Computed values

SiH3(NMe2) adsorbed on bare Mo(110), coverage 0.89 per nm², intact | r²SCAN+rVV10 (remark: at best metastable, as a reacted form is lower in r2SCAN+rVV10) | shortest interfacial Si-Mo bond, adsorbate Si to substrate Mo 2.54 Å | shortest interfacial N-Mo bond, adsorbate N to substrate Mo 2.30 Å | shortest interfacial H-Mo bond, adsorbate H to substrate Mo 1.82 Å | largest change in silicon-hydrogen bond length on adsorption 0.229 Å | largest change in silicon-nitrogen bond length on adsorption 0.127 Å | largest change in carbon-nitrogen bond length on adsorption 0.024 Å
monoclinic HfO2 [No. 14], substitutional Os impurity at the Hf site, overall spin moment 0 μB when the defect charge is -2, 1 μB when it is -3 | r²SCAN (remark: a lower electronic state was found; one charge is never the lowest (negative U); such values missed their lab check) | ΔE_rel at q = -2, initial geometry q = -3 2.05 eV
amorphous In-Ga-Zn oxide (In:Ga:Zn = 1:1:2), nearest metal to an H on metal at an O vacancy holding two H (charge 0) | r²SCAN (remark: such values missed their lab check; a learned potential made the glass; some sites include a lasting rearrangement of the glass) | mean absolute ⁶⁷Zn quadrupolar coupling constant C_Q over 4 sites where that atom is Zn 18.9 MHz | ⁶⁷Zn NMR quadrupolar coupling magnitude abs(C_Q), lowest of 4 Zn sites 12.6 MHz | maximum absolute nuclear quadrupole coupling constant C_Q of zinc-67 among 4 sites where that atom is zinc 33.4 MHz | spread (1 s.d.) in the absolute value of the nuclear quadrupole coupling constant C_Q of ⁶⁷Zn among 4 sites where the atom is zinc 9.8 MHz
reaction Co(Cp)* → Co* + (Cp)* on Si-terminated CoSi2(111) | optB88-vdW//rev-vdW-DF2 (remark: this method puts whole depositions too far uphill) | ΔEr (each adsorbed species calculated separately) 1.10 eV
InGaZnO4 with an amorphous structure, In atom (bonded to 6 O; 3.95 Å from the defect) at an O vacancy (charge 0; the missing O was bonded to 1 In, 1 Ga and 2 Zn; nearest metals In at 1.7 Å, Ga at 1.7 Å, Zn at 2.4 Å, Zn at 2.8 Å and In at 3.6 Å) | LAK on r²SCAN geometries (remark: such values missed their lab check, which had only other elements; a learned potential made the glass) | ¹¹⁵In nuclear quadrupole coupling constant (C_Q) 144 MHz
amorphous In-Zn-O (In:Zn = 1:1) containing one interstitial O2 molecule, at a site beside a void where it rests at charge 0 as a triplet O2 molecule, with O bonded to Zn at 2.39 Å, and O bonded to Zn at 2.46 Å | r²SCAN (remark: a learned potential made the glass; not checked against measurements, and a related check on crystals missed; one site in one model; includes a lasting rearrangement of the glass) | effective correlation energy U 0.11 eV
gas-phase DEA reaction NiCl2(NH3) + e⁻ → NiCl(NH3) + Cl⁻ | r²SCAN-D4//ωB97X-D3(BJ) (remark: not checked against measurements) | Eth (thermochemical, 0 K) 0.01 eV
(111) surface of silver carrying 0.9 Cl per nm² on the terrace, etch step *Ag + *Cl → AgCl(g) (the Ag is an adatom, and takes Cl from the terrace), cell area 1.15 nm² | transition-state theory on r²SCAN+rVV10 (remark: not checked against measurements; the products lie above the transition state; the saddle may be that of another motion) | log10(k [s⁻¹]) of the activated step at 25 °C 10.9 | log10(k [s⁻¹]) of the activated step at 250 °C 11.5 | log10(k [s⁻¹]) of the activated step at 600 °C 11.9
amorphous oxide with a metal composition of In:Ga:Zn = 1:3:6, O atom (bonded to 1 Ga and 2 Zn; 2.95 Å from the defect) at interstitial H (charge -1; as H on metal; nearest metals Zn at 1.6 Å, Zn at 1.6 Å, In at 2.7 Å, Zn at 3.1 Å and Zn at 3.2 Å) | r²SCAN (remark: not checked against measurements; a learned potential made the glass; usually not the lowest form at this charge; includes a lasting rearrangement of the glass; without the cell's charged background, about 0.2 eV higher per unit of positive charge; with the core hole its sign may differ) | initial-state chemical shift of the O 1s binding energy from its mean in the defect-free film -0.16 eV | change in the atom's initial-state O 1s binding energy on introducing the defect -0.21 eV
gaseous SbMe(iPr), name: isopropyl(methyl)antimony | ωB97M-V//ωB97X-D3(BJ) (remark: not checked against measurements) | adiabatic ionization energy 7.21 eV
a-InGaZnO (In:Ga:Zn = 1:1:4) with one O atom replaced by N, on a fourfold-coordinated O site with Zn (1.91, 1.95, 1.96 Å) and In (2.18 Å) neighbors in the pristine host | HISS (remark: a learned potential made the glass; not checked against measurements, and a related check on crystals missed; a single hole may be bound too weakly; one site in one model) | effective correlation energy U 0.90 eV
amorphous oxide with a metal composition of In:Ga:Zn = 5:1:6, O atom (bonded to 2 In and 2 Zn; 2.43 Å from the defect) at an O vacancy (charge +2; the missing O was bonded to 2 In and 2 Zn; nearest metals In at 2.2 Å, Zn at 2.2 Å, Zn at 2.2 Å, In at 2.3 Å and Zn at 3.6 Å) | LAK on r²SCAN geometries (remark: such values missed their lab check; a learned potential made the glass; includes a lasting rearrangement of the glass; the sign means little, as η is near 1) | NQCC C_Q for ¹⁷O 2.18 MHz
InEt3 adsorbed on hydroxylated β-Ga2O3(010), with 5.8 terminal OH and 5.8 bridging OH per nm², 0.73 intact molecules per nm² | RPBE-D3//r²SCAN+rVV10 (remark: not checked against measurements) | ΔE_ads (negative means binding) -1.11 eV
aqueous cleavage of the Zn-O bond of Zn(OH)(H2O)2-OZn(OH)(H2O)2 (a cluster model of an oxide of In, Ga, Zn or Sn, such as IGZO or ITO) by H2O2 (keeping its O-O bond), microsolvated by 3 extra waters, 1 mol/L etchant, metal binds the entering ligand first | r²SCAN-D4/SMD//B3LYP-D4 (remark: this method missed its lab check; includes the metal's uptake of water; the metal may hold too few waters; forms with a further bridge, which can be much lower, were left out) | relative Gibbs energy of the pre-reactive complex (25 °C, separated reactants as zero) -20.2 kJ/mol | Gibbs free energy of the first transition state (Zn-O bond formation and 2 H transfers) relative to the separated reactants at 25 °C -12.5 kJ/mol | ΔG of the intermediate vs. separated reactants (bond intact, new ligand other than H2O on the metal, 25 °C) -12.0 kJ/mol | Gibbs energy at 25 °C of the second transition state, where the zinc–oxygen bond breaks, referenced to infinitely separated reactants 6.7 kJ/mol | ΔG(separated reactants → product complex) at 25 °C -5.1 kJ/mol
an isolated pair of neutral Be and Pt atoms, lowest electronic state found, spin-unrestricted | scalar-relativistic r²SCAN | ⟨S²⟩ at 1.6 Å 0.00
Ga dangling bond (back-bonds to two As and one O) near Al2O3 on In0.5Ga0.5As(001) with a cation-terminated surface, 0.5 Å into the In0.5Ga0.5As from interface 2, the lower cation-terminated (001) face of In0.5Ga0.5As against Al2O3, total charge 0, reaction: Ga• + H2O → Ga-OH + H | HSE06 (remark: one path at one site in one model; the released atom ends up bonded, not free; the products have a lower arrangement; not checked against measurements) | final-state energy relative to the isolated neutral dangling bond and gas-phase H2O 0.46 eV
amorphous oxide with a metal composition of In:Ga:Zn = 2:2:1, Zn atom (neighbours O at 1.89 and 1.97 Å; H at 1.59 Å; nearest metal Ga at 3.01 Å; 1.59 Å from the defect) at interstitial H (charge -1; as H on metal; nearest metals Zn at 1.6 Å, In at 2.3 Å, In at 2.6 Å, Ga at 3.4 Å and In at 3.6 Å) | r²SCAN (remark: such values missed their lab check; a learned potential made the glass; usually not the lowest form at this charge) | electric quadrupole interaction constant C_Q(⁶⁷Zn) 53.8 MHz | η (EFG) 0.25
aqueous [CeF7]³⁻, capped octahedral, singlet | ωB97M-V/SMD//B3LYP-D4 with no outer waters | Ce–F Wiberg bond index (min) 0.63 | largest Wiberg index of any bond between cerium and fluorine 0.68
single tungsten atom on free-standing graphene with a V6 hexavacancy (one ring) | rev-vdW-DF2 on r²SCAN+rVV10 geometries (remark: the same calculation in r2SCAN+rVV10 missed its lab check) | E_ads at the most favorable site, referenced to the isolated atom, positive for binding 10.04 eV | energy of the most strongly bound site measured from the adatom state on the pristine sheet -9.37 eV
Si(001)-2×1 with adsorbed H on all spectator sites, band of the Si-Cl stretch of Cl bonded to Si (2 modes per cell) at the reacting site after the step SiH2Cl2(g) → SiH2Cl* + Cl* (at the two atoms of one dimer (bare Si and bare Ge)), simulation cell of 2.4 nm² | rev-vdW-DF2 (remark: not checked against measurements; the product may have lower forms) | integrated IR absorption intensity per cell, polarised along the surface normal 54 km/mol
clean (100)-oriented TiN surface, reaction Mo(PhEt)2 → Mo(PhEt)* + PhEt* (Mo(PhEt)2 = bis(ethylbenzene)molybdenum), supercell area of 1.16 nm² | RPBE//r²SCAN+rVV10 (remark: r2SCAN+rVV10 missed its lab check on barriers; from a constrained structure, not a true saddle) | activation barrier relative to the adsorbed state 1.15 eV
W2C [P-31m], dissolved Ni, rich limits set by the pure elements or spontaneous vacancies, ignoring other compounds | PBEsol on r²SCAN geometries (remark: the same calculation in r2SCAN missed its lab check) | equilibrium Ea for W-vacancy-assisted diffusion from the ground-state site, W-rich 4.41 eV | equilibrium activation energy Q for diffusion via W vacancies in the C-rich limit, measured from its lowest-energy site 4.31 eV
a-SiO2 with OH coverage of 4.1 nm⁻², O atom (in C3H8ClOSi; bonded to H and Si; donating an H bond to O) of the adsorbed product of the step O-Si(nPr)Cl2* + H2O → O-Si(nPr)Cl(OH)* + HCl (earlier: Si(nPr)Cl3 binds at O-H and loses Cl as HCl), adsorbed at a surface density of 0.69 × 10¹⁴ per cm² | r²SCAN on r²SCAN+rVV10 geometries (remark: one small patch, and a learned potential made the glass; the surface is metastable, as it has a lower form; the product may have lower forms) | ground-state q_Bader(O) -1.50 e | Bader charge on core-ionised O, counting the hole's positive charge -1.03 e | ΔN_Bader of the adsorbate (core-hole state minus ground state, overestimates charge transfer) 0.11
cubic GaAs [No. 216], ISF lying in the (111) plane, free-electron density of 10×10²⁰ /cm³ | LDA on r²SCAN geometries (remark: not checked against measurements) | fault energy per unit area 39.7 mJ/m²